Calculated properties

We ran DFT (PBEsol) on the perovskite phase of RbNbO3 (stress-free, space group Amm2, pseudocubic axes a ≤ b ≤ c) (remark: not checked against measurements; the perovskite cell is probably only metastable; one mode may be slightly unstable) and found that its mean polar off-centring of niobium along the a axis is 0.000 Å, its avg. Nb polar shift ∥ b is 0.164 Å and its site-averaged Nb polar displacement δ_c is 0.164 Å.